Computed values

With LDA+SOC, we obtain for MgPdZn2 (space group P4/mmm) a density of states within about 0.2 eV of the Fermi level of 0.285 states/eV per atom and a mean Fermi velocity of 10.90 10⁵ m/s. With PBEsol, we obtain for W7Ge (space group Pm-3) a density of states within about 0.2 eV of the Fermi level of 0.516 states/eV per atom, a shear modulus (Hill average) of 121.1 GPa, a Young's modulus (Hill average) of 319.7 GPa, an elastic constant C11 of 578.9 GPa, an elastic constant C12 of 155.3 GPa and an elastic constant C44 of 81.77 GPa. Calculations on W3Co (space group Pm-3n) with r2SCAN yield a density of states within about 0.2 eV of the Fermi level of 0.845 states/eV per atom, a spin polarisation near the Fermi level of -25.23 % and a largest spin moment on one atom of 1.653 μB. Calculations on PdAgNiSn2 (space group P3m1) with HISS yield a density of states within about 0.2 eV of the Fermi level of 0.229 states/eV per atom.